According to LAK on r2SCAN geometries, a Zn atom (bonded to 5 O; 2.49 Å from the defect) at interstitial H (charge -1; as a hydroxyl; nearest metals Zn at 2.4 Å, Zn at 2.5 Å, Ga at 2.5 Å, Ga at 2.5 Å and In at 2.8 Å) in non-crystalline InGaZnO4 (remark: such values missed their lab check; a learned potential made the glass; metals trap two of the electrons, and in HSE06 such forms are almost never as stable as charge +1) has a C_Q(⁶⁷Zn) of -17.4 MHz.